First-principles data

| compound | symmetry | theory | density of states within about 0.4 eV of the Fermi level [states/eV per atom] |
|---|---|---|---|
| Zr2TiCo3Cu6 | Fmmm | MS-PBEl | 0.391 |